Calculated properties

| formula | symmetry | case | functional | remark | result |
|---|---|---|---|---|---|
| an O vacancy in amorphous In-W oxide (In:W = 14:1) | - | mean over 8 sites with 3 In around the O site | HSE | a learned potential made the glass; not checked against measurements | lowest single-hop vacancy migration barrier, charge +2 0.57 eV |
| amorphous oxide of In and Ga in the atomic ratio 1:2 | - | O atom (bonded to 1 In and 2 Ga at 1.83 to 2.12 Å), quenched, defect-free, sample ID 5 | HSE06 on r2SCAN geometries | such values missed their lab check; a learned potential made the glass | ¹⁷O QCC (C_Q) 4.49 MHz |
| α-cristobalite SiO2(101) surface with 4.9 single silanols/nm² | - | etch step (*NH)SiF(CH3)2 + HF(g) → *NH2 + SiF2(CH3)2(g) (HF breaking the last Si-N back bond), simulation box with 1.63 nm² in-plane area | HSE06-D3(BJ)//r2SCAN+rVV10 with a ωB97M-V cluster correction | not checked against measurements | adsorption energy E_ads before reaction (negative = exothermic) -0.31 eV; overall reaction energy (isolated reactants to isolated products) -0.49 eV; reaction energy ΔEr (free reactants to adsorbed products, desorption excluded) -0.97 eV; desorption energy of the gas-phase product 0.48 eV |
| platinum dialuminide | Fm-3m | interstitial Cl atom (Cl_{i}), Cl on the Pt site with the host atom pushed off it, p(Cl2) = 1 bar, assuming no compound formation | RPBE on rescaled r2SCAN geometries | not checked against measurements; the lowest interstitial has a host atom off its site, which may take a high barrier to reach; in the undisturbed crystal it would dissolve less, bind to vacancies much more strongly and perhaps move faster | log10 of the chlorine solubility (atoms per host atom) at 100 °C -15.1; log10 of the chlorine solubility (atoms per host atom) at 400 °C -9.9; log10 of the chlorine solubility (atoms per host atom) at 800 °C -7.4 |